DFT (r2SCAN) predicts that rhombohedral AlTbH₆ (R3̄, no. 148) has a formation energy of -0.37 eV/atom.
DFT (r2SCAN) predicts that the (010) surface of η2-CuAl (C2/m) has a work function of 4.74 eV.
DFT (r2SCAN) gives tetragonal In₅CuS₈(001) (P4̄2m, no. 111) an ionization potential of 6.25 eV.
hybrid DFT (HSE06) predicts that Nb₂Hg₂O₇ pyrochlore has a volume of 13.0 Å³/atom.